Calculations on Fm-3m Pd(111) on P63/mmc InGaO3(0001) with r²SCAN+rVV10 yield a shortest interatomic distance across the interface of 2.08 angstrom and an interface dipole potential step ΔV of 0.294 eV.
Calculations on ErSb on Cd2SeTe(110) with r²SCAN yield an interfacial energy of -0.452 J m⁻².
Calculations on a bcc Ta (110)/cubic InSb (110) junction with r²SCAN+rVV10 (remark: this method failed a lab check: work of separation) yield a work per unit area to separate the interface into two free surfaces of 2.37 J m⁻².
Calculations on a monoclinic MoO2 (10-1)/cubic BAs (110) junction with r²SCAN+rVV10 yield a shortest interatomic distance across the interface of 1.42 angstrom and an interface dipole potential step ΔV of -0.540 eV.